DFT results

At the HLE17 level, the neutral V$_\text{Cl}$ defect in a sheet of aluminum oxychloride (24-atom supercell) (remark: doubtful) shows an ionization potential of 7.82 eV. At the optB88-vdW level, a (010) film of Li2TlCl3 (about 8 Å thick (on the ordered crystal's own axes)) shows an ionization potential of 6.36 eV. According to r2SCAN, Ra$_{2}$SrPo$_{3}$(10$\bar{1}$0) (space group P$\bar{3}$m1) (13.1-Å-thick slab) (remark: doubtful: the cell's symmetry or starting geometry may have kept it from a lower structure) has an ionization potential of 3.83 eV. At the HSE03 level, Cs$_{2}$SrPb$_{2}$Se$_{4}$(010) (space group C2/m) (8.6-Å-thick slab) shows an ionization potential of 4.59 eV. At the OFR2 level, BeGeN$_{2}$(110) (space group I$\bar{4}$2d) (7.4-Å-thick slab) shows an ionization potential of 5.76 eV. At the WC level, a sheet of Hf3ZrS8 shows an ionization potential of 6.38 eV. According to HSE06, the (100) surface of KLiZnTe2 (space group C2/m) (12.0 Å film) has an ionization potential of 4.65 eV. According to PBEsol, the (001) surface of TlCl (space group Fm-3m) (12.7 Å film) has an ionization potential of 5.41 eV. At the rMS-RPBEl level, a sheet of Pt2SSe3 (space group P21/m) (1 layer) shows an ionization potential of 5.71 eV. According to AM05, CuBiSF$_{2}$(110) (space group Cmcm) (11.0-Å-thick slab) has an ionization potential of 5.54 eV. At the PBEsol level, InB$_{2}$P$_{2}$As(11$\bar{2}$0) (space group P3m1) (5.2-Å-thick slab) shows an ionization potential of 4.40 eV. According to MVS, ZnNbF$_{6}$(11$\bar{2}$0) (space group R$\bar{3}$) (10.5-Å-thick slab) has an ionization potential of 4.07 eV. At the r2SCAN level, KLiHgF$_{6}$(11$\bar{2}$0) (space group P312) (8.1-Å-thick slab) (remark: doubtful: the cells may differ in a second way, such as a distortion that only some of them made, so their differences needn't come from the stated change) shows an ionization potential of 7.97 eV. According to r2SCAN, a (100) film of RbIn$_{4}$I$_{5}$ (approx. thickness: 11 Å, orientation: {310} (parent cubic basis), substitution: Au for outermost In) has an ionization potential of 5.08 eV. According to rSCAN, the (100) surface of Tl2PdHgCl6 (space group C2/m) (10.3 Å film) has an ionization potential of 6.25 eV. According to PBEsol, the (001) surface of Y2Sc5N7 (space group C2/m) (14.3 Å film) has an ionization potential of 3.93 eV. At the HSE06 level, LaCrSe$_{3}$(010) (space group Pnma) (5.9-Å-thick slab) shows an ionization potential of 5.67 eV. According to vdW-DF-C09, In$_{3}$PAs$_{2}$(100) (space group Imm2) (6.4-Å-thick slab) has an ionization potential of 5.03 eV. According to r²SCAN+D4, MgCd$_{3}$SeTe$_{3}$(11$\bar{2}$0) (space group P3m1) (11.3-Å-thick slab) has an ionization potential of 5.74 eV. According to LDA, a sheet of H2P2ZrO6 (space group P-3) (2 layers) has an ionization potential of 6.98 eV. At the r2SCAN level, the (001) surface of Sc2InN3 (space group Cmcm) (4.5 Å film) shows an ionization potential of 4.22 eV. According to MS-PBEl, GaAl$_{3}$As$_{3}$Sb(11$\bar{2}$0) (space group P3m1) (8.2-Å-thick slab) has an ionization potential of 5.26 eV. At the HSE12s level, Ba$_{3}$Pd$_{2}$Ge$_{4}$(110) (space group C2/m) (4.0-Å-thick slab) shows an ionization potential of 2.64 eV. At the TASK level, molybdenum dioxide(111) (space group Fm$\bar{3}$m) (8.5-Å-thick slab) shows an ionization potential of 4.85 eV.